First-principles data

WC gives YZrZn2 (Fm-3m) a formation enthalpy of -0.23 eV/atom.
LAK predicts that Ta2W7 (P-3m1) (remark: doubtful: it includes the strain energy of another functional's geometry) has a formation enthalpy of -0.05 eV/atom.
LDA gives TiCu₂Ga (Fm3̄m) a formation enthalpy of -0.29 eV/atom.
HSE06 gives W₄Ru₃ (R3m) a formation enthalpy of 0.17 eV/atom.